First-principles data

| Formula | Space group | Case | Method | Remark | Result | measured |
|---|---|---|---|---|---|---|
| ZrTi7Au2Ag2 intermetallic | I4mm, tetragonal | biaxially strained by +2.25% in the (001) plane, cell otherwise fixed | BEEF-vdW | - | calculated band-gap energy 0.00 eV | - |
| NiAs-type magnesium telluride | P63/mmc, hexagonal | biaxially strained by +4.5% in the (0001) plane, cell otherwise fixed | LDA (VWN) | - | electron effective mass m* 0.27 m_0 | - |
| Mg2HgZn2Te5 | I-4m2 | - | PET-MAD-S 1.6 (machine-learned potential) | - | bulk modulus 40 GPa | - |
| As2S2Se | R3m | -0.5% biaxial strain in the (0001) plane | HSE06+D3 | - | mean atomic volume 20.9 Å³ per atom | - |
| TiCo2Sn | P4/mmm | +1% biaxial strain in the (001) plane, other dimensions held | r²SCAN | - | magnetization M 0.51 μB per atom | unstrained TiCo2Sn (full Heusler, Fm-3m): saturation moment per atom 0.49 μB |
| CeOF (cerium oxide fluoride) | P63/mmc, hexagonal | - | LDA | - | calculated band-gap energy 0.00 eV | - |
| TiSn2PtTe8 (titanium tin platinum telluride) | Cm, monoclinic | - | LDA | - | density of states within about 0.4 eV of the Fermi energy 0.481 states/eV per atom | - |
| Pu2Ni intermetallic | P-62m, hexagonal | - | GGA-PBEsol | not the ground state | crystallographic density Dx 15.07 g cm⁻³; avg. NN distance rNN 2.800 Å; a-axis lattice constant 7.290 Å; unit-cell edge length c 3.928 Å | - |